Calculated properties

compound, space group, system, functional, surface energy σ [J/m²]
monoclinic AgSi2P3, "Cc, no. 9", (13-3)-oriented surface, r2SCAN, 0.74
hexagonal Ni3Pt3GeSi2, "P-62m, no. 189", "(20-21)-oriented surface, ISPIN = 1", r2SCAN, 1.58